{"compound": "WAlO4", "space_group": "C2/m", "system": "+2.4% biaxial strain in the (001) plane", "method": "DFT-PBEsol", "calculated band gap [eV]": 1.05}
{"compound": "K2LaYO4", "space_group": "P2/m", "method": "SCAN0", "onset of strong absorption (10 per μm) [eV]": 6.760, "reflectance at 589 nm [%]": 7.786, "refractive index at 589 nm": 1.774, "extinction coefficient at 589 nm": 0.000, "refractive index at 193 nm": 2.188, "extinction coefficient at 193 nm": 0.040}
{"compound": "MgZrCoIn", "space_group": "F-43m, No. 216", "method": "DFT (LDA)", "mean electron mass [electron masses]": 1.22}
{"compound": "HfAuCu4", "space_group": "F-43m, No. 216", "method": "DFT (LDA)", "remark": "doubtful: it includes the strain energy of another functional's geometry", "energy of formation [eV per atom]": -0.32}
{"compound": "GaAl4AsSb4", "space_group": "Imm2, No. 44", "method": "mBJ", "remark": "doubtful", "mean electron mass [electron masses]": 0.16}
{"compound": "CaTiF6", "space_group": "Fm-3m, No. 225", "system": "(001) in-plane biaxial strain of +1%", "method": "WC", "remark": "doubtful", "hole mass (harmonic mean over directions) [m_e]": 5.046}
{"compound": "FePt3Co12", "space_group": "P4/mmm, No. 123", "method": "MACE-MPA-0 (machine-learned potential)", "shear modulus (Hill average) [GPa]": 102.3, "Young's modulus (Hill average) [GPa]": 262.4, "elastic constant C11 [GPa]": 297.1, "elastic constant C12 [GPa]": 151.7, "elastic constant C13 [GPa]": 157.7, "elastic constant C33 [GPa]": 280.9}
{"compound": "Cu3AgAl3", "space_group": "P1, No. 1", "system": "P1 ordering, 42% unlike pairs", "method": "DFT-PBEsol", "volume [Å³ per atom]": 13.6}
{"compound": "LiNbO3-type ZnSnO3", "system": "+1.5% biaxial strain in (11-20), no Poisson relaxation", "method": "DFT-HSE06", "calculated smallest direct gap [eV]": 2.876, "energy relative to the unstrained cell [meV/atom]": 6.162, "mean in-plane stress, positive in tension [GPa]": 6.060, "measured": "unstrained ZnSnO3 (R3c): band gap = 3.4 eV"}
{"compound": "Zr2CrTi2Mn", "space_group": "Cmcm, No. 63", "method": "DFT-HSE06", "remark": "doubtful: it relaxed to a cell whose proportions differ from the given one's by over 8%", "density of states within about 0.4 eV of the Fermi level [states/eV per atom]": 0.653}
{"compound": "Ti3HfCN3", "space_group": "P4/mmm, No. 123", "system": "+4.5% [110] uniaxial strain", "method": "OFR2", "calculated band gap [eV]": 0.00}
{"compound": "C28H16N2", "space_group": "C2/c, No. 15", "system": "pressure: 3 GPa", "method": "RS-DDH", "calculated band gap [eV]": 2.57}
{"compound": "α-SeO2", "method": "mBEEF", "median energy of the optical transitions [eV]": 7.181}
{"compound": "Hf3Si3N8", "space_group": "R3, No. 146", "system": "(0001) in-plane biaxial strain of +1.5%", "method": "DFT-PBEsol", "lattice constant a [Å]": 9.291, "lattice constant c [Å]": 6.636, "density [g/cm³]": 7.348, "mean distance to the nearest neighbour [Å]": 1.808, "shortest distance from N to its first shell of neighbours [Å]": 1.712, "longest distance from N to its first shell of neighbours [Å]": 1.971}
{"compound": "CoPtAl2", "space_group": "P21, No. 4", "system": "-0.75% [100] uniaxial strain", "method": "PET-OMat-S (machine-learned potential)", "energy relative to the unstrained cell [meV/atom]": 0.459, "uniaxial stress, positive in tension [GPa]": -1.460}
{"compound": "La4PtSe3", "space_group": "Cmmm, No. 65", "method": "DFT-r2SCAN", "energy of formation [eV per atom]": -2.01}